Calculated properties

[DFT-r2SCAN] HfSiO₄ in I4₁/amd, No. 141, defect pair of titanium replacing hafnium and the hydrogen interstitial, in the q = +1 charge state (remark: such values missed their lab check; the frozen core may make Si's shifts 10 to 20% too large): initial-state ΔBE(Si 2p) vs. defect-free crystal (single atom at r = 2.9 Å from defect center) = 0.80 eV, initial-state ΔBE(Si 2p) vs. defect-free crystal (single atom at r = 3.7 Å from defect center) = 0.32 eV
[HSE06 on r2SCAN+rVV10 geometries] (La, H)-codoped Pbcn Hf₀.₅Zr₀.₅O₂ with 3.12% of the cations replaced by La and 1.56% of the anions by H, fully relaxed, single Zr₁₆Hf₁₅LaO₆₃H SQS (remark: not checked against measurements): calculated bandgap (counting any defect levels) = 6.03 eV
[one-shot HSE06 on r2SCAN+rVV10 orbitals and geometries] unsupported 6-cation-layer (100) slab cleaved from ferroelectric o-HfO₂ (Pca21), c is the polar axis, 1×2 cell, bare, 1 Mg substituting Hf plus 1 missing O per 51 Å² cell, in the film's middle layers (remark: not checked against measurements; the doped film is only metastable; includes a rearrangement of a face): E_sol(Mg), rock-salt MgO consumed, monoclinic HfO₂ released = 1.493 eV per Mg
[transition-state theory on ωB97M-V//r2SCAN+rVV10] AlN(101̄0), outermost Al atoms each bonded to one OH, outermost N atoms each bonded to one H, reaction O-H* + InMe3 → O-InMe2* + CH4 (first ligand exchange), 0.93 nm² slab cell (remark: r2SCAN+rVV10 missed its lab check on barriers): log10 of the number of barrier crossings per second per free site from the gas at 1 Torr, 100 °C = 2.9, log10 of the number of barrier crossings per second per free site from the gas at 1 Torr, 200 °C = 2.1, log10 of the number of barrier crossings per second per free site from the gas at 1 Torr, 300 °C = 1.7, log10 of the number of barrier crossings per second per free site from the gas at 1 Torr, 400 °C = 1.3, base-10 logarithm of the rate constant (s⁻¹) at 100 °C, with the adsorbed state as the initial state = 4.2, base-10 logarithm of the rate constant (s⁻¹) at 200 °C, with the adsorbed state as the initial state = 6.1